the aqueous oxidation of the Si-B bond of SiH2(OH)-BH3⁻ (a cluster model of boron-doped silicon) by ClO⁻ (3 further explicit waters, etchant at 1 mol/L, one-step oxidation) was studied in B3LYP-D4/C-PCM (remark: this method missed its lab check; continuum solvation is poor at so high a charge; only the oxidant's O transfer was searched, and its Cl transfer may be much faster), where its increase in Gibbs energy at 25 °C across the pair of points setting the barrier in ωB97M-V equals 76.6 kJ mol⁻¹. the H₃PO₄-aided attack of water that breaks the Ge–Ge bond of the Ge cluster model GeH(GeH₃)₂-GeH₃ in the aqueous phase (3 additional explicit water molecules, 1 M etchant, direct pathway without adduct formation) was studied in B3LYP-D4/C-PCM (remark: this method missed its lab check; rough, as its top isn't a saddle; ωB97M-V's barriers for Ge and SiGe are far above those from measured etch rates), where its increase in Gibbs energy at 25 °C across the pair of points setting the barrier in ωB97M-V equals 187.8 kJ mol⁻¹. the reaction of water with Ge(OH)₃-OSiH₃ (SiGe oxide cluster model) that breaks the Ge–O bond in aqueous solution (model with 4 extra explicit waters, reacting associatively in pure water) was studied in B3LYP-D4/C-PCM (remark: this method missed its lab check), where its increase in Gibbs energy at 25 °C across the pair of points setting the barrier in ωB97M-V equals 49.0 kJ mol⁻¹. the NH₃-aided aqueous reaction of water with the SiGe model cluster Ge(SiH₃)₂(OH)-SiH₃ that breaks the Ge–Si bond (with 3 extra explicit water molecules and 1 M etchant, via an associative route) was studied in B3LYP-D4/C-PCM (remark: this method missed its lab check; ωB97M-V's barriers for Ge and SiGe are far above those from measured etch rates), where its increase in Gibbs energy at 25 °C across the pair of points setting the barrier in ωB97M-V equals 123.4 kJ mol⁻¹. Within B3LYP-D4/C-PCM, the aqueous oxidation of the Si-Si bond of SiF3-SiH2CH3 (a cluster model of carbon-doped silicon) by peracetic acid (stepwise oxidation mechanism, 3 additional explicit waters, etchant concentration 1 mol/L) (remark: this method missed its lab check) is found to have an increase in Gibbs energy at 25 °C across the pair of points setting the barrier in ωB97M-V of 36.2 kJ mol⁻¹. Within B3LYP-D4/C-PCM, the aqueous cleavage of the In-O bond of InF2(H2O)-OIn(OH)2(H2O) (a cluster model of In2O3) by OH⁻ (3 further explicit waters, etchant at 1 mol/L, hydrolysis) (remark: this method missed its lab check; the metal has fewer neighbors than in many solids, so may react far more easily than its film; the metal may hold too few waters; ωB97M-V's barriers on metals are below measured ones; forms with a further bridge, which can be much lower, were left out) is found to have an increase in Gibbs energy at 25 °C across the pair of points setting the barrier in ωB97M-V of 31.3 kJ mol⁻¹. Within B3LYP-D4/C-PCM, the aqueous cleavage of the Si-Si bond of SiH-Si at a corner of a ten-atom cage cut from silicon and capped with H, as on a (111) face (a cluster model of silicon) by water (helped by NH3) (3 further explicit waters, etchant at 1 mol/L, direct path with no adduct) (remark: this method missed its lab check) is found to have an increase in Gibbs energy at 25 °C across the pair of points setting the barrier in ωB97M-V of 89.1 kJ mol⁻¹. Within B3LYP-D4/C-PCM, the splitting of Si(OSiH₃)(SiH₃)₂-SiH₃ (a cluster standing in for silicon buried under its native oxide film) at its Si-Si bond by HF₂⁻ dissolved in water (with 3 extra explicit water molecules and 1 M etchant, via an associative route) (remark: this method missed its lab check) is found to have an increase in Gibbs energy at 25 °C across the pair of points setting the barrier in ωB97M-V of 102.9 kJ mol⁻¹. aqueous Si–N hydrolysis of the Si(OH)₃-NHSiH₃ cluster model of SiN_x with water as the attacking species (cluster-continuum, 1 added explicit waters, pure H2O, addition–elimination via an adduct) was studied in B3LYP-D4/C-PCM (remark: this method missed its lab check; ωB97M-V's Si-N barriers are far below those from measured etch rates), where its increase in Gibbs energy at 25 °C across the pair of points setting the barrier in ωB97M-V equals 104.5 kJ mol⁻¹. HF-mediated Ge–O bond scission in the SiGe model cluster Ge(SiH₃)₃-OH in water (3 additional explicit water molecules, 1 M etchant, direct pathway without adduct formation) was studied in B3LYP-D4/C-PCM (remark: this method missed its lab check), where its increase in Gibbs energy at 25 °C across the pair of points setting the barrier in ωB97M-V equals 66.8 kJ mol⁻¹. the aqueous cleavage of the Ge-O bond of Ge(SiH3)3-OH (a cluster model of SiGe) by acid hydrolysis with H3O⁺ (3 further explicit waters, etchant at 1 mol/L, associative path) was studied in B3LYP-D4/C-PCM (remark: this method missed its lab check), where its increase in Gibbs energy at 25 °C across the pair of points setting the barrier in ωB97M-V equals 35.8 kJ mol⁻¹. Within B3LYP-D4/C-PCM, the aqueous oxidation of the Ge-Si bond of GeH(SiH3)(OH)-SiH3 (a cluster model of SiGe) by ClO⁻ (3 further explicit waters, etchant at 1 mol/L, multistep oxidation) (remark: this method missed its lab check; only the oxidant's O transfer was searched, and its Cl transfer may be much faster; ωB97M-V's barriers for Ge and SiGe are far above those from measured etch rates) is found to have an increase in Gibbs energy at 25 °C across the pair of points setting the barrier in ωB97M-V of 39.7 kJ mol⁻¹. H₃PO₄-assisted hydrolysis of the Si–O bond in Si(CH₃)(OH)₂-OH (a low-k organosilicate cluster model) in aqueous solution (with 3 extra explicit water molecules and 1 M etchant, via an associative route) was studied in B3LYP-D4/C-PCM (remark: this method missed its lab check), where its increase in Gibbs energy at 25 °C across the pair of points setting the barrier in ωB97M-V equals 79.1 kJ mol⁻¹. Within B3LYP-D4/C-PCM, the reaction in which HCl cleaves the Zr–N bond of Zr(OH)₃-NHZr(OH)₃, a model fragment of an oxidised zirconium nitride surface, in an aqueous medium (1 M pre-complexed etchant, +3 explicit H2O, new metal-ligand bond forms first) (remark: this method missed its lab check; the metal has fewer neighbors than in many solids, so may react far more easily than its film; the metal may hold too few waters; ωB97M-V's barriers on metals are below measured ones; forms with a further bridge, which can be much lower, were left out) is found to have an increase in Gibbs energy at 25 °C across the pair of points setting the barrier in ωB97M-V of 45.3 kJ mol⁻¹. the wet-etch step in which aqueous HF cleaves the Si-Si bond of the Si(OH)₃-Si(SiH₃)(GeH₃)₂ cluster representing SiGe (with 3 extra explicit water molecules and 1 M etchant, via an associative route) was studied in B3LYP-D4/C-PCM (remark: this method missed its lab check), where its increase in Gibbs energy at 25 °C across the pair of points setting the barrier in ωB97M-V equals 76.3 kJ mol⁻¹. Within B3LYP-D4/C-PCM, bond-breaking attack by aqueous H₂O₂, whose O–O bond stays intact, on the Zr–O bond of the Zr-silicate model cluster Zr(OSiH₃)₂(OH)–OSiH₃ (3 additional explicit waters, etchant concentration 1 mol/L, via initial coordination of the entering group to the metal) (remark: this method missed its lab check; the metal has fewer neighbors than in many solids, so may react far more easily than its film; the metal may hold too few waters; ωB97M-V's barriers on metals are below measured ones; forms with a further bridge, which can be much lower, were left out) is found to have an increase in Gibbs energy at 25 °C across the pair of points setting the barrier in ωB97M-V of 41.7 kJ mol⁻¹. Within B3LYP-D4/C-PCM, the aqueous oxidation of the Si-Ge bond of SiH2-Ge on an edge of a ten-atom cage cut from silicon and capped with H, as on a (100) face, with Si elsewhere (a cluster model of SiGe) by HO2⁻ (stepwise oxidation mechanism, 3 additional explicit waters, etchant concentration 1 mol/L) (remark: this method missed its lab check; ωB97M-V's barriers for Ge and SiGe are far above those from measured etch rates) is found to have an increase in Gibbs energy at 25 °C across the pair of points setting the barrier in ωB97M-V of 48.5 kJ mol⁻¹. Within B3LYP-D4/C-PCM, Si–N bond scission by N(CH₃)₄⁺/OH⁻ in water for the Si(NHSiH₃)₂(NH₂)-NHSiH₃ cluster model of silicon nitride (associative route in 1 M pre-associated etchant with 3 extra explicit solvent waters) (remark: this method missed its lab check; ωB97M-V's Si-N barriers are far below those from measured etch rates) is found to have an increase in Gibbs energy at 25 °C across the pair of points setting the barrier in ωB97M-V of 55.1 kJ mol⁻¹. Within B3LYP-D4/C-PCM, HF-induced Si–Si bond scission in the silicon model cluster SiH(SiH₃)₂–SiH₃ in the aqueous phase (2 additional explicit water molecules, 1 M etchant, direct pathway without adduct formation) (remark: this method missed its lab check) is found to have an increase in Gibbs energy at 25 °C across the pair of points setting the barrier in ωB97M-V of 158.0 kJ mol⁻¹. HF₂⁻-mediated Zr–O bond cleavage in the ZrF₃-OSi(OH)₃ cluster model of zirconium silicate in aqueous solution (3 additional explicit waters, etchant concentration 1 mol/L, via initial coordination of the entering group to the metal) was studied in B3LYP-D4/C-PCM (remark: this method missed its lab check; the metal has fewer neighbors than in many solids, so may react far more easily than its film; the metal may hold too few waters; ωB97M-V's barriers on metals are below measured ones; forms with a further bridge, which can be much lower, were left out), where its increase in Gibbs energy at 25 °C across the pair of points setting the barrier in ωB97M-V equals 49.2 kJ mol⁻¹. Within B3LYP-D4/C-PCM, the wet chemical oxidation of the In-As bond in InAs (cluster model In(OH)₂(H₂O)-AsH₂) by aqueous H₂O₂ (1 additional explicit water molecule(s), etchant 1 mol/L, stepwise oxidation) (remark: this method missed its lab check; the metal has fewer neighbors than in many solids, so may react far more easily than its film; the metal may hold too few waters; ωB97M-V's barriers on metals are below measured ones) is found to have an increase in Gibbs energy at 25 °C across the pair of points setting the barrier in ωB97M-V of 99.1 kJ mol⁻¹. Within B3LYP-D4/C-PCM, the aqueous cleavage of the Ti-O bond of Ti(OH)3-OTi(OH)3 (a cluster model of TiO2) by HF2⁻ with NH4⁺ (3 further explicit waters, etchant at 1 mol/L, its parts already together, a path on which the metal first binds the new group) (remark: this method missed its lab check; B3LYP-D4 and ωB97M-V disagree, so the saddle may be misplaced; the metal has fewer neighbors than in many solids, so may react far more easily than its film; the metal may hold too few waters; ωB97M-V's barriers on metals are below measured ones; forms with a further bridge, which can be much lower, were left out) is found to have an increase in Gibbs energy at 25 °C across the pair of points setting the barrier in ωB97M-V of 8.1 kJ mol⁻¹. Within B3LYP-D4/C-PCM, the aqueous cleavage of the Si-O bond of Si(OH)2F-OH by H2PO4⁻ (3 further explicit waters, etchant at 1 mol/L, associative path) (remark: this method missed its lab check) is found to have an increase in Gibbs energy at 25 °C across the pair of points setting the barrier in ωB97M-V of 43.8 kJ mol⁻¹. Si-N bond scission by aqueous HF in SiF₃-NHSiF₃ (a model cluster for Si3N4) (with 3 extra explicit water molecules and 1 M etchant, via an associative route) was studied in B3LYP-D4/C-PCM (remark: this method missed its lab check; ωB97M-V's Si-N barriers are far below those from measured etch rates), where its increase in Gibbs energy at 25 °C across the pair of points setting the barrier in ωB97M-V equals 34.4 kJ mol⁻¹.